Computed values

compound; symmetry; case; functional; remark; result
molybdenum mononitride; Pnma; fluorine interstitial migration, along the fastest direction [010], p(F₂) = 1 bar, assuming a dilute solution and no compound formation; RPBE + harmonic transition-state theory on rescaled r2SCAN geometries and vibrations; "not checked against measurements; the defect's cell may have distorted, which slightly raises its energy; the small cell strains the saddle, raising its energy"; "base-10 logarithm of the permeability in atoms per meter per second at 100 °C -33.4; base-10 logarithm of the permeability in atoms per meter per second at 400 °C -10.7; base-10 logarithm of the permeability in atoms per meter per second at 800 °C -0.2"
tungsten disilicide; I4/mmm; sulfur interstitial migration, along the fastest axis, parallel to the (001) plane, H₂S and H₂ partial pressures of 1 bar each, dilute-solution approximation, compound formation neglected; r2SCAN + harmonic transition-state theory; not checked against measurements; "base-10 logarithm of the permeability in atoms per meter per second at 100 °C -94.0; base-10 logarithm of the permeability in atoms per meter per second at 400 °C -43.4; base-10 logarithm of the permeability in atoms per meter per second at 800 °C -19.9"
tungsten; Pm-3n; boron interstitial migration, B₂H₆ and H₂ partial pressures of 1 bar each, dilute-solution approximation, compound formation neglected; r2SCAN + harmonic transition-state theory; this method missed its lab check on diffusivities; "base-10 logarithm of the permeability in atoms per meter per second at 100 °C -5.8; base-10 logarithm of the permeability in atoms per meter per second at 400 °C 9.2; base-10 logarithm of the permeability in atoms per meter per second at 800 °C 16.2"
ditungsten carbide; P-31m; oxygen interstitial migration, along the fastest axis, parallel to the (001) plane, H₂O and H₂ partial pressures of 1 bar each, dilute-solution approximation, compound formation neglected; RPBE + harmonic transition-state theory on rescaled r2SCAN geometries and vibrations; not checked against measurements; "base-10 logarithm of the permeability in atoms per meter per second at 100 °C -24.1; base-10 logarithm of the permeability in atoms per meter per second at 400 °C -4.6; base-10 logarithm of the permeability in atoms per meter per second at 800 °C 4.6"
Ti₂CN; I4₁/amd; oxygen interstitial migration, parallel to [001], the direction of highest diffusivity, in O₂ gas at 1 bar, treated as a dilute solid solution with no compound phases, at equilibrium O replaces one N and pushes it off its site; RPBE + harmonic transition-state theory on rescaled r2SCAN geometries and vibrations; "not checked against measurements; the lowest interstitial has a host atom off its site, which may take a high barrier to reach; in the undisturbed crystal it would dissolve less, bind to vacancies much more strongly and perhaps move faster; reaching this path from the most stable site may cost more"; "base-10 logarithm of the permeability in atoms per meter per second at 100 °C -20.9; base-10 logarithm of the permeability in atoms per meter per second at 400 °C -3.8; base-10 logarithm of the permeability in atoms per meter per second at 800 °C 4.1"
zirconium carbide; Fm-3m; fluorine interstitial migration, ground state F on a C site with the C atom pushed out, 1 bar F₂, dilute limit, no compound formation; PBEsol + harmonic transition-state theory on rescaled r2SCAN geometries and vibrations; "not checked against measurements; reaching this path from the most stable site may cost more; beyond the dilute limit, so only a formal value"; "base-10 logarithm of the permeability in atoms per meter per second at 100 °C -18.8; base-10 logarithm of the permeability in atoms per meter per second at 400 °C -2.3; base-10 logarithm of the permeability in atoms per meter per second at 800 °C 5.4"
vanadium aluminum carbide; P6₃/mmc; chlorine interstitial migration, fastest direction, in the (001) plane, at 1 bar Cl₂, assuming a dilute solution and no compound formation; r2SCAN + harmonic transition-state theory; "not checked against measurements; one saddle of the network is mostly a move of host atoms, with an assumed prefactor"; "base-10 logarithm of the permeability in atoms per meter per second at 100 °C -52.3; base-10 logarithm of the permeability in atoms per meter per second at 400 °C -21.3; base-10 logarithm of the permeability in atoms per meter per second at 800 °C -6.8"
pentatitanium trisilicide; P6₃/mcm; chlorine interstitial migration, along the [001] axis of most rapid transport, exposed to HCl and H₂ at 1 bar each, treated as a dilute solid solution with no compound precipitation; RPBE + harmonic transition-state theory on rescaled r2SCAN geometries and vibrations; "not checked against measurements; one saddle of the network is mostly a move of host atoms, with an assumed prefactor"; "base-10 logarithm of the permeability in atoms per meter per second at 100 °C -17.5; base-10 logarithm of the permeability in atoms per meter per second at 400 °C -2.5; base-10 logarithm of the permeability in atoms per meter per second at 800 °C 4.6"
zirconium nitride; Fm-3m; bromine interstitial migration, ground state Br on a N site with the N atom pushed out, 1 bar Br₂, dilute limit, no compound formation; r2SCAN + harmonic transition-state theory; "not checked against measurements; the small cell strains the interstitial, raising its energy; the small cell strains the saddle, raising its energy"; "base-10 logarithm of the permeability in atoms per meter per second at 100 °C -141.2; base-10 logarithm of the permeability in atoms per meter per second at 400 °C -70.6; base-10 logarithm of the permeability in atoms per meter per second at 800 °C -37.9"
Ti₂AlC; P6₃/mmc; helium interstitial migration, fastest in-plane direction within (001), 1 bar He, dilute limit, no compound formation; PBEsol + harmonic transition-state theory on rescaled r2SCAN geometries and vibrations; not checked against measurements; "base-10 logarithm of the permeability in atoms per meter per second at 100 °C -21.1; base-10 logarithm of the permeability in atoms per meter per second at 400 °C -4.5; base-10 logarithm of the permeability in atoms per meter per second at 800 °C 3.2"
OsAl; Pm-3m; phosphorus interstitial migration, P2 atmosphere at 1 bar, treated as a dilute solid solution with no compound precipitation; RPBE + harmonic transition-state theory on rescaled r2SCAN geometries and vibrations; not checked against measurements; "base-10 logarithm of the permeability in atoms per meter per second at 100 °C -27.9; base-10 logarithm of the permeability in atoms per meter per second at 400 °C -7.6; base-10 logarithm of the permeability in atoms per meter per second at 800 °C 1.9"
tantalum; P4₂/mnm; helium interstitial migration, in the fastest direction, nearly isotropic, under 1 bar of He, as if the solution stayed dilute and no compound formed; RPBE + harmonic transition-state theory on rescaled r2SCAN geometries and vibrations; not checked against measurements; "base-10 logarithm of the permeability in atoms per meter per second at 100 °C -36.1; base-10 logarithm of the permeability in atoms per meter per second at 400 °C -12.9; base-10 logarithm of the permeability in atoms per meter per second at 800 °C -2.1"
trinickel silicide; Pm-3m; iodine interstitial migration, ground state I on a Si site with the Si atom pushed out, 1 bar I2, dilute limit, no compound formation; RPBE + harmonic transition-state theory on rescaled r2SCAN geometries and vibrations; "not checked against measurements; the lowest interstitial has a host atom off its site, which may take a high barrier to reach; the whole cell distorts with the interstitial, so it may depend much on the cell's size; the small cell strains the interstitial, raising its energy; the small cell strains the saddle, raising its energy; one saddle of the network is mostly a move of host atoms, with an assumed prefactor; a lower path may have been missed; reaching this path from the most stable site may cost more"; "base-10 logarithm of the permeability in atoms per meter per second at 100 °C -104.4; base-10 logarithm of the permeability in atoms per meter per second at 400 °C -50.2; base-10 logarithm of the permeability in atoms per meter per second at 800 °C -24.9"
Pt; Fm-3m; Ar migration by the interstitial mechanism, at rest Ar takes a site of Pt and pushes that atom out, under 1 bar of Ar, as if the solution stayed dilute and no compound formed; PBEsol + harmonic transition-state theory on rescaled r2SCAN geometries and vibrations; "not checked against measurements; run without spin, though r2SCAN would give the crystal moments; the small cell strains the interstitial, raising its energy; the small cell strains the saddle, raising its energy; the barrier differs much at the rougher settings that chose the path; reaching this path from the most stable site may cost more"; "base-10 logarithm of the permeability in atoms per meter per second at 100 °C -141.8; base-10 logarithm of the permeability in atoms per meter per second at 400 °C -71.6; base-10 logarithm of the permeability in atoms per meter per second at 800 °C -39.1"
tantalum hemicarbide; P-3m1; fluorine interstitial migration, fastest direction, in the (001) plane, at 1 bar F₂, assuming a dilute solution and no compound formation; RPBE + harmonic transition-state theory on rescaled r2SCAN geometries and vibrations; "not checked against measurements; one saddle of the network is mostly a move of host atoms, with an assumed prefactor"; "base-10 logarithm of the permeability in atoms per meter per second at 400 °C 7.6; base-10 logarithm of the permeability in atoms per meter per second at 800 °C 11.4"
titanium monosilicide; Pnma; bromine interstitial migration, parallel to [010], the direction of highest diffusivity, in Br₂ gas at 1 bar, treated as a dilute solid solution with no compound phases, at equilibrium Br replaces one Si and pushes it off its site; r2SCAN+rVV10 + harmonic transition-state theory on rescaled r2SCAN geometries and vibrations; "not checked against measurements; the lowest interstitial has a host atom off its site, which may take a high barrier to reach; in the undisturbed crystal it would dissolve less, bind to vacancies more strongly and perhaps move faster; the small cell strains the interstitial, raising its energy; the small cell strains the saddle, raising its energy; one saddle of the network is mostly a move of host atoms, with an assumed prefactor; reaching this path from the most stable site may cost more"; "base-10 logarithm of the permeability in atoms per meter per second at 100 °C -90.1; base-10 logarithm of the permeability in atoms per meter per second at 400 °C -42.4; base-10 logarithm of the permeability in atoms per meter per second at 800 °C -20.2"
ruthenium monosilicide; Pm-3m; bromine interstitial migration, Br displaces a lattice Si atom and takes its site en route, Br₂ pressure of 1 bar, dilute-solution approximation, compound formation neglected; r2SCAN+rVV10 + harmonic transition-state theory on rescaled r2SCAN geometries and vibrations; "not checked against measurements; the small cell strains the interstitial, raising its energy; the small cell strains the saddle, raising its energy; one saddle of the network is mostly a move of host atoms, with an assumed prefactor; the barrier differs much at the rougher settings that chose the path"; "base-10 logarithm of the permeability in atoms per meter per second at 100 °C -145.1; base-10 logarithm of the permeability in atoms per meter per second at 400 °C -72.6; base-10 logarithm of the permeability in atoms per meter per second at 800 °C -38.9"
diniobium nitride; P-31m; fluorine interstitial migration, along the fastest axis, parallel to the (001) plane, HF and H₂ partial pressures of 1 bar each, dilute-solution approximation, compound formation neglected; r2SCAN + harmonic transition-state theory; "not checked against measurements; one hop wasn't confirmed by a DFT saddle, so a barrier may be higher"; "base-10 logarithm of the permeability in atoms per meter per second at 100 °C -17.4; base-10 logarithm of the permeability in atoms per meter per second at 400 °C -2.0; base-10 logarithm of the permeability in atoms per meter per second at 800 °C 5.2"
titanium; P6₃/mmc; phosphorus interstitial migration, fastest direction, in the (001) plane, at 1 bar P2, assuming a dilute solution and no compound formation; PBEsol + harmonic transition-state theory on rescaled r2SCAN geometries and vibrations; "not checked against measurements; reaching this path from the most stable site may cost more; beyond the dilute limit, so only a formal value"; "base-10 logarithm of the permeability in atoms per meter per second at 100 °C 39.9; base-10 logarithm of the permeability in atoms per meter per second at 400 °C 30.2; base-10 logarithm of the permeability in atoms per meter per second at 800 °C 25.8"
trinickel aluminide; Pm-3m; helium interstitial migration, exposed to helium at 1 bar, assuming the solute remains dilute and no compound precipitates; RPBE + harmonic transition-state theory on rescaled r2SCAN geometries and vibrations; "not checked against measurements; run without spin, though r2SCAN would give the crystal moments"; "base-10 logarithm of the permeability in atoms per meter per second at 100 °C -48.9; base-10 logarithm of the permeability in atoms per meter per second at 400 °C -19.4; base-10 logarithm of the permeability in atoms per meter per second at 800 °C -5.7"
molybdenum disilicide; I4/mmm; hydrogen interstitial migration, tunneling neglected, fastest direction, which lies in the (001) plane, at 1 bar H₂, assuming a dilute solution and no compound formation; r2SCAN + harmonic transition-state theory; not checked against measurements; "base-10 logarithm of the permeability in atoms per meter per second at 100 °C -2.8; base-10 logarithm of the permeability in atoms per meter per second at 400 °C 7.1; base-10 logarithm of the permeability in atoms per meter per second at 800 °C 11.7"
Nb₄N₃; I4/mmm; fluorine interstitial migration, F replacing N at rest, the N atom expelled, fastest diffusion direction, almost isotropic, 1 bar HF + 1 bar H₂, ideal dilute solution, no compound phase; PBEsol + harmonic transition-state theory on rescaled r2SCAN geometries and vibrations; "not checked against measurements; the lowest interstitial has a host atom off its site, which may take a high barrier to reach"; "base-10 logarithm of the permeability in atoms per meter per second at 100 °C -49.4; base-10 logarithm of the permeability in atoms per meter per second at 400 °C -19.4; base-10 logarithm of the permeability in atoms per meter per second at 800 °C -5.3"
dititanium nitride; P4₂/mnm; bromine interstitial migration, along the fastest direction [001], p(Br₂) = 1 bar, assuming a dilute solution and no compound formation; PBEsol + harmonic transition-state theory on rescaled r2SCAN geometries and vibrations; "not checked against measurements; the small cell strains the saddle, raising its energy; one saddle of the network is mostly a move of host atoms, with an assumed prefactor; rough, as the barrier is comparable to kT"; "base-10 logarithm of the permeability in atoms per meter per second at 100 °C -32.7; base-10 logarithm of the permeability in atoms per meter per second at 400 °C -10.7; base-10 logarithm of the permeability in atoms per meter per second at 800 °C -0.4"